wurtzite CdSe (No. 186), interstitial nitrogen atom; DD-RSH-CAM; distance from the N atom to its nearest neighbour, Se (charge +2): 1.83 Å; distance from the N atom to its nearest neighbour, Se (charge +1): 1.72 Å; distance from the N atom to its nearest neighbour, Se (charge 0): 1.82 Å; distance from the N atom to its nearest neighbour, Se (charge -1): 1.89 Å